{"formula": "Ga2S3", "sg": "Cm", "xc": "DFT (r2SCAN)", "net magnetic moment μ [μB per atom]": 0.00}
{"formula": "Na2TlAlS4", "sg": "I-4", "xc": "hybrid DFT (HSE06)", "net magnetic moment μ [μB per atom]": 0.00}
{"formula": "BaInAsS", "sg": "Cmc2_1", "xc": "DFT (r2SCAN)", "net magnetic moment μ [μB per atom]": 0.00}
{"formula": "Th3P4-type Th3As4", "xc": "DFT (r2SCAN)", "net magnetic moment μ [μB per atom]": 0.00}
{"formula": "HfTaCN", "sg": "P4/mmm", "xc": "DFT (r2SCAN)", "net magnetic moment μ [μB per atom]": 0.00}
{"formula": "NaLi2H3", "sg": "P-3m1", "xc": "DFT (r2SCAN)", "net magnetic moment μ [μB per atom]": 0.00}
{"formula": "ZrSb2", "sg": "P4/nmm", "xc": "DFT-PBEsol", "net magnetic moment μ [μB per atom]": 0.00}
{"formula": "Na7SbS6", "sg": "R3", "xc": "DFT (r2SCAN)", "net magnetic moment μ [μB per atom]": 0.00}